DFT results

At the RPBE level, Ge dangling bond back-bonded to two Ge and one O near the Al2O3/Ge(001) interface (0.3 Å into the Ge from interface 2, the lower (001) face of Ge against Al2O3, total charge 0, reaction: Ge-H + H′2 → Ge-H′ + HH′) (remark: one path at one site in one model; not checked against measurements) shows a total-energy change from initial to final state of 0.00 eV. At the r²SCAN level, a gallium dangling bond back-bonded to three nitrogen atoms near the interface of SiO2 on polar GaN faces (0.7 Å into the GaN from interface 1, the Ga face, (0001), of GaN against SiO2, total charge 0, reaction: among the atoms of Ga• + H2S, a step that breaks Ga-O, Ga-O and S-H and forms Ga-H and Ga-S) (remark: one path at one site in one model; not checked against measurements) shows a total-energy change from initial to final state of -1.14 eV. According to RPBE, a •N≡Ga2Al center near the Si3N4 interface with polar Al0.25Ga0.75N surfaces (0.8 Å into the Al0.25Ga0.75N from interface 2, the N face, (000-1), of Al0.25Ga0.75N against Si3N4, total charge 0, reaction: N-H + H′2 → N-H′ + HH′) (remark: one path at one site in one model; not checked against measurements) has a total-energy change from initial to final state of 0.00 eV. At the HISS level, a near-interface C dangling bond backed by three Si, Al2O3 on 4H-SiC(0001) (0.9 Å into the 4H-SiC from interface 2, the C face, (000-1), of 4H-SiC against Al2O3, total charge 0, reaction: C-H + H′2 → C-H′ + HH′) (remark: one path at one site in one model; the same calculation in HSE06 missed its lab check) shows a total-energy change from initial to final state of -0.01 eV. At the r2SCAN+rVV10 level, an S vacancy near the interface of amorphous HfO2 on one-layer MoS2 (1.5 Å into the monolayer MoS2 from interface 2, total charge 0, reaction: the S vacancy + H2 → 2 H on its cations) (remark: one path at one site in one model; not checked against measurements) shows a total-energy change from initial to final state of -0.24 eV. At the r²SCAN level, a normal Si-N bond near the interface of a nitrided SiO2 layer on the polar faces of 4H-SiC (0.3 Å into the amorphous SiO2 from interface 1, the Si face, (0001), of 4H-SiC against nitrided SiO2, total charge 0, reaction: Si-N + HF → Si-F + H-N) (remark: one path at one site in one model; an end point may not be fully relaxed; the path dips below its start; not checked against measurements) shows a total-energy change from initial to final state of 0.40 eV. According to HISS, a non-defective Si-O bond near the interface of a HfO2/SiO2 bilayer on Si(110) (1.0 Å into the amorphous SiO2 from interface 1, the upper (110) face of Si against SiO2, total charge 0, reaction: among the atoms of Si-O + H2, a step that breaks H-H and forms O-H and Si-H) (remark: one path at one site in one model; may include a change elsewhere in the stack; the reactants have a lower arrangement; not checked against measurements) has a total-energy change from initial to final state of 0.98 eV. According to HSE, an O vacancy near the interface of amorphous Al2O3 on ZnO(11-20) (2.3 Å into the ZnO from interface 1, total charge 0, reaction: the O vacancy + H2 → 2 H on its cations) (remark: one path at one site in one model; not checked against measurements) has a total-energy change from initial to final state of -1.19 eV.